First-principles data

[r2SCAN+rVV10] AgInSiSe4 (#82): hole mass (in the ab plane) = 1.2 m_e, hole mass (along c) = 2.5 m_e
[r2SCAN+rVV10] GdHCl2 (#194): hole mass (in the ab plane) = 2.2 m_e, hole mass (along c) = 1.4 m_e
[r2SCAN+rVV10] Rb2SeI2Cl4 (#87): hole mass (in the ab plane) = 1.9 m_e, hole mass (along c) = 1.2 m_e
[DFT-r2SCAN] Na2InCrS4 (#10): hole mass (along b) = 0.43 m_e, hole mass (along a) = 4.1 m_e
[r2SCAN+U] CaV2O4 (C2221): hole mass (along c) = 2.7 m_e, hole mass (along b) = 12 m_e, hole mass (along a) = 31 m_e
[r2SCAN+rVV10] Sr4PSe2Br (#10): hole mass (along b) = 0.30 m_e, hole mass (at 2° from [101]) = 1.6 m_e, hole mass (at 2° from [10−1]) = 4.5 m_e
[r2SCAN+rVV10] RbSbSe2 (#2): hole mass (at 6° from [111]) = 1.4 m_e, hole mass (at 21° from b) = 5.7 m_e, hole mass (at 32° from [10−1]) = 10 m_e
[DFT-r2SCAN] K3La3PtO8 (R-3m): hole mass (in the ab plane) = 1.9 m_e, hole mass (along c) = 4.3 m_e
[r2SCAN+rVV10] CaIn2Te4 (#87): hole mass (in the ab plane) = 1.6 m_e, hole mass (along c) = 0.23 m_e
[DFT-r2SCAN] Sc(SO4)(OH) (#15): hole mass (at 5° from [10−1]) = 2.8 m_e, hole mass (at 5° from [101]) = 6.2 m_e, hole mass (along b) = 8.7 m_e
[DFT-r2SCAN] SrYF5 (#15): hole mass (at 23° from a) = 2.3 m_e, hole mass (at 12° from [101]) = 6.3 m_e, hole mass (along b) = 9.9 m_e
[DFT-r2SCAN] V2O3(SeO4)2 (#15): hole mass (along b) = 3.0 m_e, hole mass (at 4° from a) = 3.6 m_e, hole mass (at 4° from the normal to the ab plane) = 29 m_e